First-principles data

We ran transition-state theory on optB88-vdW//r²SCAN+rVV10 on the reaction MoF6 → MoF6* (between the inhibitors) at a full inhibitor layer of aniline (bound by aniline → C6H6N* + ½ H2; 4.5 per nm²) on clean (100)-oriented TiN surface (at a gas pressure of 10 Pa, in a 1.78 nm² simulation cell) (remark: not checked against measurements; from a constrained structure, not a true saddle; the adsorbed precursor is ionized, so this holds only at about one per cell; the top may be a constrained point on the way into the layer; with estimated vibrations) and found that its base-10 logarithm of the per-site net rate in s⁻¹ at 250 °C, assuming no competing reactions is -4.6, its base-10 logarithm of the per-site net rate in s⁻¹ at 400 °C, assuming no competing reactions is -3.4 and its base-10 logarithm of the per-site net rate in s⁻¹ at 550 °C, assuming no competing reactions is -3.3. When an O atom (bonded to 1 In, 1 Ga and 2 Zn at 1.86 to 2.19 Å) in a-InGaZnO4 (non-defective cell, melt-quench realization 2) is calculated with r²SCAN with semicore states (remark: such values missed their lab check; a learned potential made the glass), the NQCC C_Q for ¹⁷O is 4.81 MHz. When a single interstitial Na atom in a-Si3N4 (total charge +1, sample mean over the set of cells) is calculated with PBEsol on r²SCAN geometries (remark: not checked against measurements; a learned potential made the glass; the guest binds to a flaw of the glass in some cells; a lower path may be missing), the migration barrier over 10 Å from the lowest-energy site is 3.16 eV. We ran r2SCAN meta-GGA on the P-N pair (P_Si–N_O) in tetragonal hafnium silicate in I41/amd, #141 (charge -2, Cs symmetry, local vibrational mode: the 2nd highest of 3, in a phonon gap) and found that its kinetic energy distribution (KED) fraction for the more strongly contributing of 2 O atoms located 1.63 Å from the defect P is 0.29, its fraction of the mode's kinetic energy on an O atom 1.63 Å from the defect's P (smaller fraction of 2 such atoms) is 0.29, its mode kinetic energy fraction on the defect P is 0.26 and its polar angle θ of the displacement relative to c (defect P) is 90 degrees. We ran ωB97M-V//ωB97X-D3(BJ) on gaseous MoHCl4⁻ (triplet, anion of: tetrachlorohydridomolybdenum) (remark: the singlet is spin-contaminated, so the true gap is probably about twice this) and found that its ΔE_elec(singlet − triplet) is 0.36 eV. We ran ωB97M-V/SMD//B3LYP-D4 with 12 explicit outer waters and a learned potential's vibrations on the aqueous conversion of [Y(HO2)(OH)(H2O)5]⁺ (dodecahedral, singlet, ligand bound by 1 O and 1 OH, protonated at coordinated O) to [Y(HO2)(OH)(H2O)4]⁺ (pentagonal bipyramidal, singlet, ligand bound by 1 O and 1 OH, protonated at coordinated O) (balanced by liquid water; ligand, in any protonation state: peroxide) (remark: not checked against measurements; unsure by about 10 kJ/mol) and found that its standard Gibbs free energy change at 25 °C is 17.0 kJ mol⁻¹. When Y in an interstitial position in silicon-I (total spin moment of 2 μB in the +1 charge state and 3 μB in the 0 charge state) is calculated with HSE06 hybrid DFT (remark: the spin is unsure; such values missed their lab check), the PL band width W(0 K) for electron capture by the +1 state is 0.08 eV and the photoluminescence linewidth at 0 K for recombination of a valence-band hole with the defect in charge state 0 is 0.10 eV. We ran ωB97X-D3(BJ) on gaseous Ni(CO)4⁺ (doublet, cation of: tetracarbonylnickel) and found that its distance from central Ni to ligand C is 1.985 angstrom, its smallest C–Ni–C bond angle is 100 degrees and its largest carbon–nickel–carbon bond angle is 130 degrees. When an N atom (bonded to 3 Si) of gaseous trisilylamine (SiH3(NSi2H6)) (molecule in isolation) is calculated with HSE06 ΔSCF on r²SCAN+rVV10 geometries, the nitrogen 1s ionisation energy referred to the vacuum level and calibrated against one measured line is 403.87 eV and the ΔE_B(N 1s) relative to N bound to 3 H in NH3(g) is -1.65 eV. When the surface reaction CCHCHCCHCHC* + O* ⟶ CCHCHCCHCC* + OH* on the Rh(211) slab is calculated with rev-vdW-DF2 (remark: not checked against measurements), the energy of reaction with all species adsorbed separately is 0.53 eV. We ran optB88-vdW//rev-vdW-DF2 on Zn(C2H5)2* → Zn(C2H5)* + C2H5* on Ir(111) precovered with 11.6 F atoms/nm² (surface cell area 1.03 nm²) (remark: the same calculation in rev-vdW-DF2 missed its lab check on clean surfaces' barriers; a reactant or product has no intact minimum; further bonds break past the saddle; it binds differently on the clean surface) and found that its coverage-induced shift of the transition-state energy from its clean-surface value, both relative to the gas phase is -1.20 eV. When the band of the antisymmetric N-C stretch of CH3 bonded to N (mixed with the bend of OH bonded to two Al; rock of CH3 bonded to N; one mode per cell) at the reacting site after the step O-H* + SiMe2(NMe2)2 → O-SiMe2(NMe2)* + HNMe2 on OH-terminated α-Al2O3(0001) with 15.3 bridging OH nm⁻² (cell area 1.4 nm²) is calculated with rev-vdW-DF2 (remark: not checked against measurements; the product may have lower forms), the I_IR per cell (E ⊥ surface) is 0.2 km/mol.